Computed values

| Formula | Symmetry | System | Functional | Remark | Result |
|---|---|---|---|---|---|
| reaction Ru(dmbd)* + O* → Ru(CH3C(CH)C(CH2)CH3)* + OH* on Ru(10-15) | - | dmbd: 2,3-dimethylbutadiene | optB88-vdW//rev-vdW-DF2 | this method puts whole depositions too far uphill | reaction energy E_rxn, non-interacting separate adsorbates 0.27 eV |
| dissociative (e,2e) reaction of gas-phase ZnFCl leading to neutral ZnCl and the F⁺ ion | - | - | PBE0-D3(BJ)//ωB97X-D3(BJ) | not checked against measurements | thermochemical threshold at 0 K 22.42 eV |
| adsorbed NH2 on alpha-cristobalite SiO2(101), 4.9 single SiOH/nm² | - | adsorbed as the whole molecule, 0.61 per square nanometre | RPBE-D3//r2SCAN+rVV10 | the same calculation in r2SCAN+rVV10 missed its lab check | adsorption energy (negative if bound) -0.52 eV |
| rutile TiO2 with 1 Al for Ti and 1 interstitial H in 16 formula units | - | lowest arrangement found, stress-free, space group P1, the ideal rutile cell's axes a ≤ b, single domain at 0 K and fixed strain | LDA | the same calculation in r2SCAN+rVV10 missed its lab check; the rutile cell can't hold a distortion that may lower it; undoped rutile TiO2 comes out much too soft | secant permittivity along c between ±1 MV/cm 175; P(1 MV/cm) − P(0) along c in the stiffer sense 15.13 μC cm⁻²; electrostatic energy density stored under a c-axis field of 1 MV/cm in the stiffer sense 7.09 J/cm³; induced polarization P_ind at E = 1 MV/cm (along c, softer polarity) 15.61 μC cm⁻²; stored energy density at 1 MV/cm along c (softer field polarity) 7.38 J/cm³ |
| Rh | Fm-3m, No. 225 | interstitial I (I_i) diffusion, path through substitutional I formed by Rh kick-out, highest saddle of the 3D percolating pathway, 12 Rh adjacent to I, host Rh in off-lattice positions | r²SCAN | - | smallest ħω of the three localized I modes in a rigid host lattice 14 meV; ħω_2 of I in the frozen host (ω1 ≤ ω2 ≤ ω3) 15 meV; vibrational quantum hν of I in a rigid host (stiffest of three modes) 18 meV |
| surface reaction MoO(NH)Cl4(ads) → MoO(HCl)NCl3(ads) on Mo/N-terminated β-Mo2N(001) | - | - | rev-vdW-DF2 | this method missed its lab check; the barrier may be too low, as DFT didn't follow the whole path | activation energy (Ea) relative to the adsorbed reactant state 1.45 eV |
| the gas-phase oxidative addition Ru(acac)2(CO) + NH3 → RuH(acac)2(NH2)(CO) | - | acac: acetylacetonate | r2SCAN-D4//ωB97X-D3(BJ) | the same calculation in ωB97M-V missed its lab check on transition metals' reaction enthalpies; a species has a lower, rearranged form; the path may end in a higher isomer of the product | enthalpy of reaction at 298 K 79.8 kJ/mol |
| interstitial F in amorphous InGaZnO4 | - | at a site where it rests at charge -1 as a fluoride ion, with F bonded to Ga at 1.88 Å, In at 2.49 Å, In at 2.56 Å, Fermi level at the conduction band minimum, against ½F2 | HSE | a learned potential made the glass; not checked against measurements; one site in one model | E_f (q = -1) -2.82 eV |
| AlCl3 on the bare p(2×2)-reconstructed Si(100) surface with buckled dimers | - | adsorbed as the whole molecule, 0.85 per square nanometre | ωB97M-V//r2SCAN+rVV10 | the same calculation in r2SCAN+rVV10 missed its lab check | adsorption energy referenced to half a gas-phase Al2Cl6 molecule -1.69 eV |
| bare W(110) | - | HfCl4 adsorbed on a full inhibitor layer of trichloro(propyl)silane (bound by Si(nPr)Cl3 → SiC3H7* + 3 Cl*; 1.3 per nm²), less one molecule per cell,, 1.48 nm² cell, gas at 10 Pa | transition-state theory on optB88-vdW//r2SCAN+rVV10 | not checked against measurements; with estimated vibrations | log10 of the equilibrium fractional coverage by the intact molecule at 250 °C, ignoring reactions 0.0 |
| gaseous GeH(NH2)2 | - | name: diamidohydridogermanium | CCSD(T)//ωB97X-D3(BJ) | not checked against measurements | first vertical ionization energy 7.31 eV; adiabatic ionisation potential (AIP) 6.23 eV; vertical EA 0.64 eV; adiabatic electron affinity 1.46 eV; anion vertical electron detachment energy (VEDE) 2.39 eV |
| H-covered Si0.5Ge0.5(100) surface (2×1, 1 H on each dimer atom) | - | etch step (*Ge)(*GeH)(*Si)SiH + HF(g) → (*GeH)(*Si)SiHF + *GeH (HF breaking the Si-Ge back bond), scission of the 2.40 Å bond at the Si center initially coordinated by one H (1.49 Å), one Si (2.36 Å) and two Ge (2.40, 2.45 Å), 1.22 nm² cell | r2SCAN+rVV10 | one random arrangement of the alloy | Δμz per cell (TS − initial surface, z pointing out of the surface) -0.07 e Å; net charge on the reacting Ge atom at the transition state from Hirshfeld population analysis -0.03 e; net charge on the reacting Si atom at the transition state from Hirshfeld population analysis 0.16 e; net charge on the reacting F atom at the transition state from Hirshfeld population analysis -0.11 e; net charge on the reacting H atom at the transition state from Hirshfeld population analysis 0.06 e; μ⊥(products adsorbed) − μ⊥(initial surface) per cell, positive toward the vacuum -0.12 e Å |